DFT results

1. ruthenium(0001) carrying a quarter monolayer of oxygen in hcp hollows, (2×2), gain peak (mostly the C-C stretch of CH bonded to two C and Pt; the highest in wavenumber of 3 such) in the infrared difference spectrum (after less before, reacting groups only, field normal to the surface, 20 cm-1 line width) of the step Pt(MeCp)Me3 → Pt(MeCp)Me2* + Me*, in-plane cell area of 1.0 nm²: r2SCAN+rVV10 (remark: such values missed their lab check in r2SCAN+rVV10; the product may have lower forms) harmonic frequency 1505 cm⁻¹
2. monoclinic HfO$_{2}$, vacancy–barium complex (Vac$_\text{O}$–Ba$_\text{Hf}$), O sublattice position coordinated by 3 Hf atoms, mean separation 2.08 Å, total spin magnetization 0 μB (charge state 0), 1 μB (charge state -1): DD-r2SCAN + one-dimensional multiphonon theory with HSE06 coupling (remark: such values missed their lab check badly, and real capture can be far faster) electron trapping cross-section at 300 K, direct multiphonon mechanism, trap charge 0 before capture 1.3e-14 cm²
3. O2 adsorbed on Rh(211) precovered with 2.8 CH2CHCH2 per nm², 1.07 nm² cell: rev-vdW-DF2 (remark: this method missed its lab check on clean surfaces; an adsorbed state may be short-lived; it may split as it lands) weakening of adsorption relative to the clean surface (positive if weaker) 0.29 eV
4. hexagonal BN, silicon–beryllium complex (Si$_\text{B}$–Be$_\text{B}$), at the measured lattice, charge 0, atom: Si with 4 N at 1.62 to 2.01 Å, part of the defect: PBEsol ΔSCF on r2SCAN geometries (remark: such values missed their lab check; the frozen core may make Si's shifts 10 to 20% too large) Si 2p binding energy minus that of silicon substituting for boron in charge state +1 -1.20 eV
5. 4H-CSi, vacancy–scandium complex (Vac$_\text{C}$–Sc$_\text{Si}$), 4H polytype, charge -2, spin 1/2, on the hexagonal site of C and the quasi-cubic site of Si, about Cs symmetry, nucleus: Si with 4 C at 1.85 to 1.89 Å, 5.25 Å from the atom with the most spin, mean of 2 alike: DD-PBE0 on HSE06 geometries (remark: the isotropic part lacks core polarization) isotropic ²⁹Si hyperfine parameter A$_{iso}$ -10.2 MHz, ²⁹Si dipolar hyperfine coupling T (A∥ = a$_{iso}$ + 2T) -1.07 MHz
6. amorphous In-Ga-Zn-O (In:Ga:Zn = 4:1:1), O atom (bonded to 3 In and 1 Zn; 2.86 Å from the defect) at an O vacancy (charge +2; the missing O was bonded to 2 In and 1 Zn; nearest metals In at 2.3 Å, Zn at 2.4 Å, In at 2.6 Å, Zn at 2.9 Å and In at 3.1 Å): r2SCAN (remark: not checked against measurements; a learned potential made the glass; without the cell's charged background, about 0.2 eV higher per unit of positive charge; with the core hole its sign may differ) initial-state O 1s core-level binding energy shift relative to the O average in the defect-free film 0.31 eV, O 1s BE shift (initial state only, same atom, defective minus pristine) 0.21 eV
7. CW (space group No. 187), WC-type, (0001)[1$\bar{1}$00] shear under constant 2 GPa hydrostatic tension, other stress components relaxed, stress and strain relative to the hydrostatic state: PBEsol true (Cauchy) shear stress when sheared by 1.4% 4.42 GPa, true (Cauchy) shear stress when sheared by 3.5% 11.0 GPa, true (Cauchy) shear stress when sheared by 7% 21.3 GPa, true (Cauchy) shear stress when sheared by 10.5% 30.1 GPa, true (Cauchy) shear stress when sheared by 12.2% 33.4 GPa, true (Cauchy) shear stress when sheared by 14% 35.6 GPa
8. Si(100)(2×1) with 0.5 ML OH and 0.5 ML H paired on each dimer, with OH confined to one side of the row, N atom (in C6H19AlN3; bonded to H, 2 C and Al) of reacted Al(NMe2)3 (turned into C6H19AlN3 (with H from the slab, on O)), adsorbed at an areal density of 0.85/nm²: r2SCAN on r2SCAN+rVV10 geometries (remark: the surface is metastable, as it has a lower form; other products may be lower) atoms-in-molecules (AIM) charge on N in the ground state -1.30 e, Bader atomic charge q(N) in the core-hole final state, hole charge counted -1.26 e, adsorbate's uptake of Bader electrons in response to core ionisation (overstates the charge transfer) 0.10